NaCaSiO3(OH) [P21]; r2SCAN meta-GGA; largest longitudinal piezoelectric stress constant: 0.14 C/m2; maximum d33 over all directions: 1.0 pC/N; max. piezo charge constant d (shear mode): 1.7 pC/N; magnitude of dh: 0.8 pC/N; maximum longitudinal piezoelectric voltage coefficient g33*: 11.9 mV m/N; largest squared electromechanical coupling coefficient for thickness vibration: 0.1 %
BaAl4O7 [Pmn21]; r2SCAN meta-GGA; largest longitudinal piezoelectric stress constant: 1.80 C/m2; maximum d33 over all directions: 16.4 pC/N; max. piezo charge constant d (shear mode): 12.0 pC/N; magnitude of dh: 18.0 pC/N; maximum longitudinal piezoelectric voltage coefficient g33*: 137 mV m/N; largest squared electromechanical coupling coefficient for thickness vibration: 24.9 %
ZnTe [F-43m]; r2SCAN+rVV10 and r2SCAN; largest longitudinal piezoelectric stress constant: 0.06 C/m2; maximum d33 over all directions: 0.9 pC/N; max. piezo charge constant d (shear mode): 1.6 pC/N; magnitude of dh: 0.0 pC/N; maximum longitudinal piezoelectric voltage coefficient g33*: 10.4 mV m/N; largest squared electromechanical coupling coefficient for thickness vibration: 0.0 %
wurtz-stannite Ag2CdGeS4; r2SCAN meta-GGA; largest longitudinal piezoelectric stress constant: 0.44 C/m2; maximum d33 over all directions: 9.0 pC/N; max. piezo charge constant d (shear mode): 16.6 pC/N; magnitude of dh: 0.6 pC/N; maximum longitudinal piezoelectric voltage coefficient g33*: 99.7 mV m/N; largest squared electromechanical coupling coefficient for thickness vibration: 2.3 %
langasite-type Ba3Fe3NbSi2O14; r2SCAN+U and HSE06; largest longitudinal piezoelectric stress constant: 0.46 C/m2; maximum d33 over all directions: 7.2 pC/N; max. piezo charge constant d (shear mode): 14.4 pC/N; magnitude of dh: 0.0 pC/N; maximum longitudinal piezoelectric voltage coefficient g33*: 62.0 mV m/N; largest squared electromechanical coupling coefficient for thickness vibration: 1.5 %
Cd4ZnO5 [No. 79]; r2SCAN meta-GGA; largest longitudinal piezoelectric stress constant: 2.40 C/m2; maximum d33 over all directions: 23.6 pC/N; max. piezo charge constant d (shear mode): 24.3 pC/N; magnitude of dh: 8.5 pC/N; maximum longitudinal piezoelectric voltage coefficient g33*: 83.1 mV m/N; largest squared electromechanical coupling coefficient for thickness vibration: 12.6 %
AgIn4AlSe8 [No. 111]; r2SCAN+rVV10 and r2SCAN; largest longitudinal piezoelectric stress constant: 0.29 C/m2; maximum d33 over all directions: 6.8 pC/N; max. piezo charge constant d (shear mode): 11.9 pC/N; magnitude of dh: 0.0 pC/N; maximum longitudinal piezoelectric voltage coefficient g33*: 70.4 mV m/N; largest squared electromechanical coupling coefficient for thickness vibration: 1.5 %
In3GaN4 [No. 8]; r2SCAN meta-GGA; largest longitudinal piezoelectric stress constant: 1.01 C/m2; maximum d33 over all directions: 6.0 pC/N; max. piezo charge constant d (shear mode): 9.4 pC/N; magnitude of dh: 0.3 pC/N; maximum longitudinal piezoelectric voltage coefficient g33*: 45.0 mV m/N; largest squared electromechanical coupling coefficient for thickness vibration: 3.0 %